Computed values

CH adsorbed on Ir(111) precovered with 7.8 CH per nm², 1.03 nm² cell
functional: optB88-vdW//rev-vdW-DF2
remark: the same calculation in rev-vdW-DF2 missed its lab check on clean surfaces
formation energy (against CH4(g) and H2(g)): 1.15 eV
change in adsorption energy from the clean surface (positive if weaker): 0.66 eV

adsorbed tungsten atom on the (321) facet of bcc tungsten, bulk-terminated surface
functional: r²SCAN
remark: not checked against measurements
formation energy (against the bulk): 0.80 eV

V_OH defect (one H inside an O vacancy) in amorphous InGaZnO4, averaged over sites, Fermi level at EC, chemical potentials from ½O2 and ½H2
functional: HSE
remark: a learned potential made the glass; not checked against measurements; some of its traps are shallow in r2SCAN, and may ionise in a larger cell
formation energy (charge -1): 4.71 eV

atomic Ni adsorbed on Al/Ni-terminated NiAl(110) precovered with 7.5 AlCl per nm², in-plane cell area 0.94 nm²
functional: optB88-vdW//rev-vdW-DF2
remark: the same calculation in rev-vdW-DF2 missed its lab check on clean surfaces
formation energy (against Ni(s)): -0.56 eV
change in adsorption energy from the clean surface (positive if weaker): -1.48 eV